First-principles data

r2SCAN with HSE06 band edges gives a C substitutional on Si in α-Si3N4 (6c site, 4 nitrogen neighbours, average distance 1.74 Å, chemical potentials fixed at the pure-element values) (remark: not checked against measurements) a formation energy with Fermi level in mid gap of 5.86 eV and a most stable charge with Fermi level in mid gap of 0.00 e.

rev-vdW-DF2 with HSE06 band edges predicts that interstitial Cr in α-SnO in P4/nmm (with the pure elements as reservoirs) (remark: an unsure finite-size correction; a lower state may be missing; not checked against measurements) has a formation energy with Fermi level in mid gap of 2.17 eV and a most stable charge with Fermi level in mid gap of 0.00 e.

HSE06 predicts that a P substitutional on Al in Al7BN8 in Cm (at the 4b lattice site of an ordered alloy, with 4 nitrogen neighbours averaging 1.88 Å from the site, atoms exchanged with the pure elemental phases) (remark: a lower state may be missing; not checked against measurements) has a formation energy with Fermi level in mid gap of 1.90 eV, a most stable charge with Fermi level in mid gap of 2 e and a formation energy with Fermi level at valence band top (charge +2) of -3.16 eV.

rev-vdW-DF2 with HSE06 band edges predicts that a Si interstitial defect in rutile SnO2 in P4_2/mnm (μi = μi(pure element) for every species) (remark: a lower state may be missing; an unsure finite-size correction; not checked against measurements) has a formation energy with Fermi level in mid gap of -4.00 eV and a most stable charge with Fermi level in mid gap of 4 e.

rev-vdW-DF2 with HSE06 band edges predicts that vanadium (V, which isn't a vacancy) on Al's site in zinc-blende AlAs in F-43m (with the pure elements as reservoirs) (remark: not checked against measurements) has a formation energy with Fermi level in mid gap of 1.74 eV and a most stable charge with Fermi level in mid gap of 0.00 e.

rev-vdW-DF2 with HSE06 band edges gives interstitial Fe in B4C in Cm (with the pure elements as reservoirs) (remark: a lower state may be missing; not checked against measurements) a formation energy with Fermi level in mid gap of 3.54 eV and a most stable charge with Fermi level in mid gap of 0.00 e.

HSE06 predicts that an Y substitutional on Ge in α-GeTe in R3m (μi = μi(pure element) for every species) (remark: a hybrid suits this metal reservoir poorly; not checked against measurements) has a formation energy with Fermi level in mid gap of -3.03 eV, a most stable charge with Fermi level in mid gap of 1 e and a formation energy with Fermi level at valence band top (charge +1) of -3.40 eV.

HSE06 predicts that a vanadium substitutional on Mo in 2H-MoS2 (μi = μi(pure element) for every species) (remark: a hybrid suits this metal reservoir poorly; not checked against measurements) has a formation energy with Fermi level in mid gap of -0.59 eV, a most stable charge with Fermi level in mid gap of -1 e, a formation energy with Fermi level at valence band top (charge 0) of -0.03 eV and a formation energy with Fermi level at valence band top (charge -1) of 0.14 eV.